Simulation summary

compound; symmetry; system; theory; remark; result
Hg₃SeTe₂; I-4m2; under uniaxial strain of -2.25% in the [100] direction, other dimensions fixed; r2SCAN; -; computed VBM–CBM gap 0.0 eV
Ca₄NBiTe; Cmcm; -; LDA; -; V/N 25 Å³ per atom
Cu₂InGaS₄; I-4; -; HSE06; without LO-TO splitting; ω_max(Γ) 343 cm⁻¹
SrTiPt₂Ga; I-4m2; (001) biaxial strain, ε = -1%; HSE06; without LO-TO splitting; ω_max(Γ) 240 cm⁻¹
ScZrV₂Bi₂; I4mm; -; HSE06; -; computed VBM–CBM gap 0.0 eV
AuGe; P6₃/mmc; -; HSE06; -; computed VBM–CBM gap 0.0 eV
YGe₃; Cmcm; -; HISS; -; computed VBM–CBM gap 0.0 eV
MgPb₄S₄Se; C2/m; -; r2SCAN; -; hole effective mass m_h* harmonically averaged over directions 0.232 mₑ
HfRhPdCu; Pmmm; -; PBEsol; -; "DOS within ~0.2 eV of E_F 0.209 states/eV per atom; avg. Fermi velocity v_F 3.569 10⁵ m/s; Hill shear modulus 93.74 GPa; VRH-averaged elastic modulus E 243.7 GPa; Poisson's ratio (Hill) 0.300; longitudinal acoustic velocity (polycrystalline average) 5.046 km/s"
LaRh₂B₂C; I4/mmm; same cell size and shape as LaRh₂B₂N; r2SCAN; without LO-TO splitting; ω_max(Γ) 1308 cm⁻¹
SnSi4O9; C2; -; HSE06; doubtful: it includes the strain energy of another functional's geometry; formation enthalpy -2.6 eV per atom
AuCu6Ge; P-6m2; -; HSE06; doubtful: it includes the strain energy of another functional's geometry; formation enthalpy 0.0 eV per atom
Si₄GePt₃; R3; -; r2SCAN; -; "density 9.417 g cm⁻³; mean NN distance 2.387 angstrom; a 8.341 angstrom; c lattice constant 6.763 angstrom; Pt-site bond length averaged over the 4 nearest neighbours 2.411 angstrom"
stannite Cu2HgSiTe4; I-42m; -; PBEsol; -; V/N 27 Å³ per atom
Ba₂AgGa; R3m; -; PBEsol; -; formation enthalpy -0.3 eV per atom
Cd₃Hg₂S₄Te; Imm2; -; HSE06; -; formation enthalpy -0.5 eV per atom
Cd2Sn2BiAs3; C2; -; PET-OMat-S+D3(BJ) (machine-learned potential); -; "Hill shear modulus 17.51 GPa; VRH-averaged elastic modulus E 46.01 GPa; Poisson's ratio (Hill) 0.314; longitudinal acoustic velocity (polycrystalline average) 3.252 km/s; polycrystalline transverse sound velocity 1.694 km/s; θ_D from the mean sound velocity 180.7 K"
TiNbSe4; P2/m; +1% biaxial strain in the (001) plane; GFN1-xTB (tight binding); doubtful: it relaxed to a cell whose proportions differ from the given one's by over 8%; V/N 18 Å³ per atom
Ge₃Bi₂S₆; R3m; -; HSE06; -; computed VBM–CBM gap 0.0 eV
Au3Ag2; C2/m; +2.4% biaxial strain in the (001) plane; HSE06; -; "DOS within ~0.2 eV of E_F 0.219 states/eV per atom; avg. in-plane stress (+ = tension) 2.527 GPa"
hydrogen bromide phase III; Cmc2₁; at 1 GPa; GW (G0W0 from PBE); -; computed E_g (direct) 7.144 eV
PbNb2O6; C2/m; +3% biaxial strain in the (001) plane; HSE06; -; "largest Pb–ligand distance in the first coordination shell 2.571 angstrom; (001) out-of-plane strain -2.718 %"
SnPbSi; P-3m1; -; r2SCAN; without LO-TO splitting; ω_max(Γ) 318 cm⁻¹
AuCu₃; Pmmm; -; PET-OMat-S (machine-learned potential); -; lowest zone-center optical phonon frequency (negative if imaginary) 89.52 cm⁻¹